First-principles data

| formula | case | functional | remark | adsorption energy (negative if bound) [eV] |
|---|---|---|---|---|
| aniline adsorbed on hydroxylated tetragonal SrTiO3(001), SrO-ended, with 3.3 OH that bridge two Sr and 3.3 lattice OH per nm² | coverage 0.83 per nm², intact | rev-vdW-DF2//r2SCAN+rVV10 | not checked against measurements; the real surface's reconstruction is left out; the surface is metastable, as it has a lower form; a bond of the surface opens | -0.91 |
| HCOOH adsorbed on Ru(0001) precovered with 3.1 Me-amd per nm² | 1.59 nm² cell, Me-amd: N,N'-dimethylacetamidinate | r2SCAN+rVV10//rev-vdW-DF2 | the same calculation in rev-vdW-DF2 missed its lab check on clean surfaces | -0.58 |